HSE predicts that Pb₂TiO(AsO₄)₂ (No. 14) has a volume of 13.8 Å³/atom.
r²SCAN gives CdZn₂Se₃ (No. 9) a volume of 24.6 Å³/atom.
DFT-LDA gives NdFeGe₂ (No. 11) a volume of 17.6 Å³/atom.
r²SCAN+rVV10 predicts that Pr₃SbTe₂ (No. 71) has a volume of 32.8 Å³/atom.
r²SCAN+U predicts that NiPdTeO₆ (No. 102) has a volume of 10.7 Å³/atom.
r²SCAN gives Ba₂CaUO₆ (No. 14) a volume of 16.4 Å³/atom.
r²SCAN+rVV10 gives Bi₂ScS₄Br (No. 11) a volume of 26.1 Å³/atom.
r²SCAN predicts that Ca₃LaIn₄ (No. 166) has a volume of 29.1 Å³/atom.